DFT results

DFT-HSE06 predicts that the silicon migration pathway O–Si(IV)–O at the interface between (001) silicon and SiO2 (model A, around site 4, 126° and 162° Si–O–Si angles) has a formation energy referenced to the atom in crystalline Si of 4.20 eV, a final-state energy relative to the initial state of the hop of -0.272 eV and a migration energy barrier of 1.61 eV.